DFT results

r2SCAN gives ScNbC2 in R-3m a ρ_0λ along c of 29.76 10⁻¹⁶ Ω m². r²SCAN+rVV10 gives SrCaNi2Zn in Imm2 an atomic volume of 20.1 Å^3/atom. LDA gives NaCl-type BaO (biaxially strained by -2.4% in the (001) plane) a strain energy of 14.58 meV per atom and a mean in-plane stress (negative in compression) of -4.925 GPa. MS1 gives BaSnF4 in P4/mmm an atomic volume of 18.3 Å^3/atom. HSE06 predicts that Ti2RuMoN4 in P-6m2 has a calculated bandgap of 0.00 eV. HLE16 predicts that Ca2ZnWO6 in I4/m (remark: doubtful) has a birefringence Δn (n_e − n_o) of 0.021. MS1 gives In7AlAs8 in R3m (remark: doubtful: it includes the strain energy of another functional's geometry) a formation energy per atom of -0.29 eV/atom. SevenNet-0 (machine-learned potential) gives Zr4GaC2S in P-6m2 (remark: without LO-TO splitting) a highest phonon wavenumber at q = 0 (without LO–TO splitting) of 449 cm^-1. LDA predicts that Ti4WCu3 in P4/mmm (remark: doubtful: the smearing may have much effect on the result) has a magnetic moment of 0.11 μB per atom. HSEsol predicts that TiMoN2 in I41/amd has a calculated bandgap of 0.00 eV. SevenNet-l3i5 (machine-learned potential) gives LaLuTa2O8 in C2 a G_VRH of 59.26 GPa, a VRH-averaged elastic modulus E of 155.9 GPa, a frequency of the highest optical mode at Γ in the computed cell of 786.3 cm^-1, a mixing energy relative to LuTaO4 and LaTaO4 in the C2/c structure of 21.76 meV per atom, a Voigt-Reuss-Hill Poisson ratio ν_VRH of 0.316 and a longitudinal wave velocity of the polycrystalline aggregate of 5.076 km s⁻¹. r²SCAN+SOC predicts that BaMgPtGe2 in I-4m2 has a density of states N(E) averaged over approximately E_F ± 0.2 eV of 0.393 states/eV per atom. PET-MAD-S 1.6 (machine-learned potential) predicts that TiW3 in P4/nmm has an atomic volume of 16.2 Å^3/atom. N12 gives BaZn3O4 in Cmmm a calculated bandgap of 0.64 eV. r2SCAN gives GaB3As3Sb in P3m1 a formation energy per atom of 0.08 eV/atom. PET-OMat-S (machine-learned potential) gives MoTiCN in R3m (at 7.5 GPa) a lowest Γ-point phonon frequency excluding acoustic modes (imaginary reported as negative) of 157.2 cm^-1. r2SCAN predicts that delafossite CuAlO2 in R-3m (+1.6% uniaxial strain along [11-20], other dimensions held) has a calculated lowest direct bandgap of 2.876 eV. PET-OMat-S+D3(BJ) (machine-learned potential) predicts that GaSc4N5 in Imm2 has an incompressibility of 148 GPa. r2SCAN predicts that MnCuZn6 in P4/mmm (biaxially strained by +2% in the (001) plane) (remark: without LO-TO splitting) has a highest phonon wavenumber at q = 0 (without LO–TO splitting) of 219 cm^-1. LDA gives Ba3MgO in Pm-3m a density of states N(E) averaged over approximately E_F ± 0.2 eV of 1.018 states/eV per atom. PBEsol predicts that ordered Ba0.5Ca0.5InAlTe4 in P422 (biaxially strained by -3% in the (001) plane) has a lowest Γ-point phonon frequency excluding acoustic modes (imaginary reported as negative) of 39.08 cm^-1. PET-OMat-S (machine-learned potential) gives La4RuAu in Cmmm (remark: without LO-TO splitting) a highest phonon wavenumber at q = 0 (without LO–TO splitting) of 146 cm^-1. LDA gives Pb4STe3 in R-3m an atomic volume of 30.0 Å^3/atom. PBEsol gives ordered GaP0.2As0.2Sb0.6 in R3m (remark: without LO-TO splitting) a highest phonon wavenumber at q = 0 (without LO–TO splitting) of 338 cm^-1. r2SCAN gives SrPbHf2S4O2 in Imm2 a mean high-frequency relative permittivity of 6.858 and a polarization-averaged long-wavelength refractive index of 2.619. MACE-MPA-0 (machine-learned potential) predicts that NaLa2TlTe4 in P2/m has an atomic volume of 37.7 Å^3/atom. PBEsol gives NaBaBiWO6 in F-43m (remark: without LO-TO splitting) a highest phonon wavenumber at q = 0 (without LO–TO splitting) of 851 cm^-1. r2SCAN gives Sr2SeH2 in P-3m1 an atomic volume of 22.6 Å^3/atom. r2SCAN predicts that Fe5Pt in Cmmm (remark: without LO-TO splitting) has a highest phonon wavenumber at q = 0 (without LO–TO splitting) of 297 cm^-1. PBEsol predicts that ordered SiTe0.5S1.5 in C2 has a m_e* of 0.47 m0. PBEsol gives WMoRhAl9 in P312 an atomic volume of 14.9 Å^3/atom. PET-OMat-S (machine-learned potential) predicts that Ni2TaAl3 in Cmmm (using the Ti2TaAl3 cell parameters) (remark: without LO-TO splitting) has a highest phonon wavenumber at q = 0 (without LO–TO splitting) of 296 cm^-1.